Computed values

α-quartz germanium(IV) oxide, Sb interstitial migration, path: the lowest for long-range travel along one line, charge +3 by GGA-PBEsol (remark: a rival form or path lies close; not checked against measurements) → volume of migration, defined as +∂Em/∂p 2.6 Å^3, slope of migration energy vs. tensile biaxial strain in the (001) plane -22 meV/%, min. dE_m/dε over orientations (uniaxial stress ∥ [100], tensile ε > 0) -19 meV/%, upper limit over orientations of the slope of hopping barrier versus tensile strain, uniaxial loading along [100] 1 meV/%